Computed values

* short-circuited Ti(0001)/Pca2_1-Hf₀.₅Zr₀.₅O₂(001)/Ti(0001) heterostructure, d = 8 cation planes, ordered cation sublattice, hcp Ti strained to be commensurate with the film, one domain, abrupt junctions, P referred to the cubic fluorite parent phase: TASK on r2SCAN+rVV10 geometries (remark: the same calculation in r2SCAN+rVV10 missed its lab check; includes any change in the interface's bonding) change in electron barrier height on polarisation reversal (pointing away from the electrode minus towards it) 0.54 eV
* oxygen vacancy near the GeO₂/Ge(001) interface, 0.6 Å into the amorphous GeO2 from interface 1, total charge 0, reaction: among the atoms of Ge-Ge + HCl, a step that breaks Ge-Ge and O-H and forms Ge-Cl, Ge-O, Ge-H and Ge-O: r2SCAN + transition-state theory with a kT/h prefactor (remark: one path at one site in one model; a more direct path may be much lower; may include a change elsewhere in the stack; not checked against measurements) log10 k_f (k_f in s⁻¹, ZPE-corrected) at 125 °C 9.6, log10 k_f (k_f in s⁻¹, ZPE-corrected) at 400 °C 11.2, log10(k_rev/s⁻¹) with zero-point energy correction at 125 °C -12.7, log10(k_rev/s⁻¹) with zero-point energy correction at 400 °C -2.0
* the reaction SiH3CH3* → SiH2CH3* + H* on Si-terminated PtSi(011) (axes b < a < c) precovered with 5.1 F per nm², 1.58 nm² cell: rev-vdW-DF2 Si-H bond length in the transition state (breaking bond) 1.95 Å, absolute value of the transition-state imaginary frequency, frozen slab 166 cm⁻¹, q_Bader(ads) at the TS 0.40 e, ZPE correction to the forward barrier -0.02 eV
* bare (110)-oriented tungsten surface, S atom (bonded to 4 W of the surface) of reacted SOCl2 (split into S (on W), O (on W) and 2 × Cl (on W)), 0.88 nm⁻² coverage: PBEsol ΔSCF on r2SCAN+rVV10 geometries (remark: not checked against measurements; other products may be lower) work-function-corrected S 2p3/2 binding-energy shift (φ of the adsorbate-free surface added) relative to S coordinated by O and 2 Cl in the free SOCl₂ molecule -7.15 eV
* β-Ga₂O₃ (010), clean surface, reaction GaCl3(DME)* + 3 H* (on O) → Ga vacancy holding 3 H + GaCl3(DME)(g) (DME = 1,2-dimethoxyethane) at a top Ga atom (originally bonded to 3 O), surface area of 1.37 nm² per cell: HSE06-D3(BJ)//r2SCAN+rVV10 (remark: not checked against measurements; a state may be metastable; the surface is metastable, as it has a lower form) energy cost of releasing the etch product from the surface into the gas phase 3.72 eV
* Zn atom inserted into amorphous W₅₀Si₂₀N₃₀, geometry-optimized from the largest cavities, site average: RPBE on r2SCAN geometries (remark: not checked against measurements; a learned potential made the glass; the glass settled further at some sites) solution energy with respect to elemental bulk Zn 0.82 eV
* N_O with added H near the a-HfO₂/a-In₃GaZn₂O₈ interface, 0.5 Å into the a-In₃GaZn₂O₈ from interface 1: r2SCAN meta-GGA (remark: one site in one model; one charge is only metastable; the glass itself may hold the carrier; the passivant doesn't stay bonded at the defect; the same calculation in HSE06 missed its lab check) thermodynamic transition level ε(+1/0) relative to the valence band maximum of amorphous In₃GaZn₂O₈ -0.41 eV
* Ga-Zn-O in the amorphous phase (Ga:Zn at. ratio 1:1), O atom (bonded to 2 Ga and 2 Zn at 1.90 to 2.14 Å), undefected host, quenched structure no. 7: HSE06 on r2SCAN geometries (remark: such values missed their lab check; a learned potential made the glass) C_Q(¹⁷O) 2.73 MHz
* SiO₂(101) (α-cristobalite) with a trimethylsilyl (TMS) coverage of 2.4 nm⁻², bound through O, and an OH coverage of 2.4 nm⁻², etch step (*O)Si(CH3)3 + HF(g) + H2O(g) → (*O)SiF(CH3)2 + CH4(g) + H2O(g) (HF replacing CH3, with H2O as the proton's relay), surface area of 1.63 nm² per cell: RPBE//r2SCAN+rVV10 (remark: r2SCAN+rVV10 missed its lab check on barriers; a higher saddle may lie on the way) intrinsic activation energy (relative to the adsorbed reactant) 2.58 eV, transition-state energy relative to the separated reactants 2.09 eV, transition-state energy relative to the adsorbed products 3.84 eV
* Ir(111), with a quarter layer of O in fcc hollows (2×2), Cl atom (bonded to W, and to Ir of the surface; Cl-W 2.58 Å, Cl-surface Ir 2.40 Å) of intact adsorbed WOCl4, coverage 0.98 per nm²: RPBE ΔSCF on r2SCAN+rVV10 geometries (remark: its lab check passed, but had no case like this; partly dissociated, with a bond stretched by over 18%; at best metastable, as a reacted form is lower; a bond of the surface opens) Cl 2p3/2 core-level binding energy relative to E_F (calibrated against one experimental peak) 198.08 eV
* a free-standing (112) film of 8 cation layers cut from tetragonal (P42/nmc) HfO2, indexed on a 3.6 × 3.6 × 5.2 Å cell, at +3% biaxial strain, bare: HSE06 on r2SCAN+rVV10 geometries (remark: not checked against measurements; it may have no barrier to the lower form; only metastable; the k-mesh can miss a band edge) ionisation potential averaged over the two faces 6.62 eV, electron affinity averaged over both surfaces 1.52 eV, theoretical band-gap energy (counting any surface states) 5.10 eV
* amorphous In-Ga-Zn oxide (In:Ga:Zn = 4:2:3), In atom (bonded to 5 O; 3.19 Å from the defect) at an O vacancy with one H 2.8 Å away (charge -1; as H on metal; the missing O was bonded to 3 In; the metals nearest to the vacant site are In at 1.9 Å, In at 2.0 Å, In at 2.5 Å, In at 3.1 Å and In at 3.2 Å): LAK on r2SCAN geometries (remark: such values missed their lab check, which had only other elements; a learned potential made the glass; metals trap two of the electrons, and in HSE06 such forms are almost never as stable as charge +1) ¹¹⁵In C_Q 85 MHz